Computed values

Pb3SnSTe3 (R3m), -2% uniaxial strain along [0001] by DFT-HSE06 → lowest zone-centre optic mode frequency (negative when imaginary) -28.54 cm⁻¹
Ir₃Pb₂Al (P4/mmm, no. 123), on the lattice of Ir3Ga2Al by PET-OMAD-S (machine-learned potential) → lowest zone-centre optic mode frequency (negative when imaginary) 90.87 cm⁻¹
KZnP (P6₃/mmc, no. 194), on the lattice of RbZnP by DFT-r2SCAN → lowest zone-centre optic mode frequency (negative when imaginary) 47.22 cm⁻¹
Sc₃Co₂Ga (P4/mmm, no. 123), -2.4% uniaxial strain along [001] by DFT-HSE06 → lowest zone-centre optic mode frequency (negative when imaginary) 118.1 cm⁻¹
Zr₂Ti₃VO₂ (Imm2, no. 44), -3.6% uniaxial strain along [010], other dimensions held by DFT-PBEsol → lowest zone-centre optic mode frequency (negative when imaginary) 148.5 cm⁻¹
MgSc2Ag (Fm-3m) by PET-OMat-S (machine-learned potential) → lowest zone-centre optic mode frequency (negative when imaginary) 92.33 cm⁻¹
CrRu₅ (Cmmm, no. 65) by DFT-r2SCAN → lowest zone-centre optic mode frequency (negative when imaginary) 109.9 cm⁻¹
SrMg₃SnN₄ (Cm, no. 8) by SevenNet-0 (machine-learned potential) → lowest zone-centre optic mode frequency (negative when imaginary) 64.44 cm⁻¹